First-principles data

When the tetragonal Ag3Cu (100) surface (P4/nmm) (8.5-Å-thick slab) is calculated with r2SCAN+D3(BJ)-ATM (remark: doubtful), the density of states within about 0.2 eV of the Fermi level is 0.345 states/eV per atom. We ran DFT-HSE06 on the (100) surface of ScNbSi (I4/mmm) (5.7 Å film) and found that its density of states within about 0.2 eV of the Fermi level is 0.570 states/eV per atom. When the monoclinic Nb2Mo3 (100) surface (C2/m) (6.5-Å-thick slab) is calculated with DFT-PBEsol (remark: doubtful), the density of states within about 0.2 eV of the Fermi level is 1.079 states/eV per atom. We ran DFT-PBEsol on the trigonal IrRhPd (10-10) surface (P-3m1) (9.4-Å-thick slab) and found that its density of states within about 0.2 eV of the Fermi level is 1.456 states/eV per atom. We ran optB88-vdW on a (11-20) slab of MgSc2Au4In (thickness ≈ 12 Å, indexed as {110} in the underlying cubic cell, Sn substituted for the outermost In) and found that its density of states within about 0.2 eV of the Fermi level is 0.545 states/eV per atom. We ran DFT-HSE06 on the (111) surface of AuCu3-type YTl3 (Pm-3m) (8.1 Å film) (remark: doubtful) and found that its density of states within about 0.2 eV of the Fermi level is 0.490 states/eV per atom. When tetragonal Zr2TiNi (P4mm) is calculated with DFT-HSE06, the density of states within about 0.2 eV of the Fermi level is 0.845 states/eV per atom and the mean Fermi velocity is 3.384 10⁵ m/s. When a 2D slab of rhombohedral Sn2Te2Se (R-3m) (number of layers: 2) is calculated with DFT-HSE06 (remark: doubtful: the k-mesh, or the interpolation on it, may be too coarse), the density of states within about 0.2 eV of the Fermi level is 0.362 states/eV per atom. When the tetragonal SrCuGaSi2 (100) surface (I-4m2) (4.3-Å-thick slab) is calculated with DFT-r2SCAN (remark: doubtful), the density of states within about 0.2 eV of the Fermi level is 0.619 states/eV per atom. When a 2D slab of trigonal Ni2Al2Se5 (P-3m1) (number of layers: 1) is calculated with r2SCAN+rVV10 (remark: not the ground state; doubtful), the density of states within about 0.2 eV of the Fermi level is 0.382 states/eV per atom. We ran vdW-DF-C09 on the tetragonal La4SnSe3 (100) surface (I4/mmm) (15.4-Å-thick slab) and found that its density of states within about 0.2 eV of the Fermi level is 0.478 states/eV per atom. We ran v2-sregTM on the trigonal Co2AgAl (11-20) surface (P3m1) (8.1-Å-thick slab) and found that its density of states within about 0.2 eV of the Fermi level is 0.670 states/eV per atom, its spin polarisation near the Fermi level is -36.49 % and its largest spin moment on one atom is 1.998 μB. When the monoclinic FeCo2 (001) surface (C2/m) (4.0-Å-thick slab) is calculated with SOGGA, the density of states within about 0.2 eV of the Fermi level is 1.096 states/eV per atom, the spin polarisation near the Fermi level is -72.65 % and the largest spin moment on one atom is 2.784 μB. We ran vdW-DF2 on the tetragonal Ta7Nb (100) surface (I4/mmm) (7.0-Å-thick slab) (remark: doubtful) and found that its density of states within about 0.2 eV of the Fermi level is 1.204 states/eV per atom. When the tetragonal Ta7Mo (100) surface (I4/mmm) (11.5-Å-thick slab) is calculated with r2SCAN+rVV10, the density of states within about 0.2 eV of the Fermi level is 1.172 states/eV per atom. We ran DFT-PBEsol on the tetragonal Mo5Ir4Ni (110) surface (P4/mmm) (7.7-Å-thick slab) and found that its density of states within about 0.2 eV of the Fermi level is 0.936 states/eV per atom. We ran DFT-PBEsol on the hexagonal Ti3Pd3Ge2Si (10-10) surface (P-62m) (11.3-Å-thick slab) and found that its density of states within about 0.2 eV of the Fermi level is 0.930 states/eV per atom. We ran DFT-PBEsol on the cubic MnCo2Al (110) surface (Fm-3m) (8.0-Å-thick slab) and found that its density of states within about 0.2 eV of the Fermi level is 0.953 states/eV per atom, its spin polarisation near the Fermi level is 28.55 % and its largest spin moment on one atom is 3.010 μB. When the marcasite-type CoSe2 (010) surface (17.2-Å-thick slab) is calculated with DFT-PBEsol, the density of states within about 0.2 eV of the Fermi level is 0.554 states/eV per atom. When the orthorhombic TiTa2Mo (010) surface (Immm) (9.2-Å-thick slab) is calculated with MS-B86bl, the density of states within about 0.2 eV of the Fermi level is 1.064 states/eV per atom. We ran r2SCAN+rVV10 on the orthorhombic CuZn3Ga (010) surface (Cmcm) (11.5-Å-thick slab) (remark: doubtful) and found that its density of states within about 0.2 eV of the Fermi level is 0.308 states/eV per atom. We ran HSE06+D3(BJ) on a 2D slab of monoclinic TaWMoSe6 (Cm) (number of layers: 1) and found that its density of states within about 0.2 eV of the Fermi level is 0.341 states/eV per atom. When a (110) slab of Fe3PtNi2 (with a thickness of about 7 Å, orientation given in the ordered crystal's own axes) is calculated with HISS, the density of states within about 0.2 eV of the Fermi level is 0.283 states/eV per atom, the spin polarisation near the Fermi level is -11.17 % and the largest spin moment on one atom is 3.448 μB. We ran DFT-r2SCAN on the monoclinic Sn2MnTe4 (100) surface (C2/m) (13.5-Å-thick slab) and found that its density of states within about 0.2 eV of the Fermi level is 0.373 states/eV per atom, its spin polarisation near the Fermi level is 25.14 % and its largest spin moment on one atom is 3.983 μB. We ran DFT-PBEsol on orthorhombic BaPdZn2 (Cmcm) and found that its density of states within about 0.2 eV of the Fermi level is 0.457 states/eV per atom, its shear modulus (Hill average) is 21.01 GPa, its Young's modulus (Hill average) is 55.13 GPa, its Poisson's ratio (Hill average) is 0.312, its longitudinal speed of sound in a polycrystal is 3.333 km/s and its transverse speed of sound in a polycrystal is 1.743 km/s. We ran DFT-PBEsol on the tetragonal PdAg4Zn5 (110) surface (P4/mmm) (8.8-Å-thick slab) and found that its density of states within about 0.2 eV of the Fermi level is 0.329 states/eV per atom. We ran DFT-PBEsol on the (010) surface of Au3Sn2Bi (P21/m) (8.4 Å film) and found that its density of states within about 0.2 eV of the Fermi level is 0.435 states/eV per atom. When the NbO-type WN (110) surface (12.5-Å-thick slab) is calculated with r2SCAN+SOC, the density of states within about 0.2 eV of the Fermi level is 0.417 states/eV per atom. When the tetragonal LaRhNiSnAs (100) surface (P4/nmm) (6.4-Å-thick slab) is calculated with vdW-DF-cx, the density of states within about 0.2 eV of the Fermi level is 0.911 states/eV per atom. We ran DFT-r2SCAN on monoclinic La3RuSn (P21/m) and found that its density of states within about 0.2 eV of the Fermi level is 0.734 states/eV per atom. We ran DFT-PBEsol on monoclinic Nb6CP2 (C2/m) and found that its density of states within about 0.2 eV of the Fermi level is 0.455 states/eV per atom, its shear modulus (Hill average) is 110.9 GPa, its Young's modulus (Hill average) is 285.7 GPa, its Poisson's ratio (Hill average) is 0.288, its longitudinal speed of sound in a polycrystal is 6.890 km/s and its transverse speed of sound in a polycrystal is 3.758 km/s. When monoclinic Ta3WMo (C2/m) is calculated with r2SCAN+SOC, the density of states within about 0.2 eV of the Fermi level is 0.753 states/eV per atom.